DFT results

Formula	Space group	Functional	Frequency of the lowest Γ-point optical mode (negative values denote imaginary frequencies) [cm⁻¹]
MgNi	P4/mmm	DFT-LDA	281.6